Q: What does DFT-PBEsol give for a neutral Ti-on-Zn antisite in ZnTiF6 [Fm-3m] (32-atom cell)?
A: The net spin magnetization integrated over the cell is 2 Bohr magnetons and the maximum spin magnetic moment on a single atom is 0.845 Bohr magnetons.

Task: estimate the r2SCAN+rVV10 result for a neutral Cl vacancy in ordered CsCl0.75Br0.25 [#221] (supercell of 32 atoms).
Answer: net spin magnetization integrated over the cell 1 Bohr magnetons and maximum spin magnetic moment on a single atom 0.022 Bohr magnetons

Q: What does DFT-PBEsol give for a substitutional Pd impurity at the Cu site in Cu1 S4 Sr1 Ta1 [#11] (site fraction 1/4)?
A: The net spin magnetization integrated over the cell is 1 Bohr magnetons and the maximum spin magnetic moment on a single atom is 0.372 Bohr magnetons.

Q: What does DFT (r2SCAN) give for a neutral Ga-on-Mn antisite in Al1 Ga1 Mn1 O4 [#63] (supercell of 28 atoms) (remark: not the ground state; doubtful: the moment doesn't fit the electron count, so bands are partly filled on this k-mesh)?
A: The net spin magnetization integrated over the cell is 15 Bohr magnetons and the maximum spin magnetic moment on a single atom is 4.411 Bohr magnetons.